With PBE+D3(BJ), we obtain for molybdenum mononitride [P63/mmc] a density of states within about 0.2 eV of the Fermi level of 0.380 states/eV per atom and an energy relative to the P63mc structure of 10.11 meV/atom.
Calculations on ordered Hf0.5Ti0.5SiO4 [I-4m2] (+1.2% biaxial strain parallel to (001)) with DFT-PBE yield a volume of 10.7 Å³ per atom.
With rev-vdW-DF2, we obtain for GeBi3SbTe7 [P3m1] (-1.2% biaxial strain in the (0001) plane) a hole mass (harmonic mean over directions) of 0.076 m_e, an energy relative to the unstrained cell of 1.905 meV/atom and a mean in-plane stress, positive in tension of -0.782 GPa.
With LAK, we obtain for HfTi6C7 [R-3m] (at 12 GPa) a volume of 10.3 Å³ per atom.